zinc-blende GaP, Ga-site Mg adjacent to the P vacancy, charge +1, spin 1/2, about C3v symmetry, nucleus: P with 4 Ga at 2.32 to 2.39 Å, 2.32 Å from the atom with the most spin, mean of 3 alike by r2SCAN on HSE06 geometries (remark: this charge is never the stable one; the isotropic part lacks core polarization) → isotropic ³¹P hyperfine coupling a 7.39 MHz, axial ³¹P hyperfine coupling b (A∥ = a + 2b) 6.77 MHz